First-principles data

Q: What does r2SCAN give for substitutional Sn on Cu sites at the θ-CuAl$_{2}$ (101)[010] symmetric tilt boundary (solute coverage of 4.34 nm⁻²) (remark: a lower structure of the clean boundary exists; the solute changed the boundary's structure)?
A: The minimum Sn-Cu distance is 2.65 Å, the minimum Sn-Al distance is 2.75 Å, the net Bader charge of the Sn solute atom is -0.71 e and the dilation normal to the GB plane relative to the clean GB is 0.90 Å.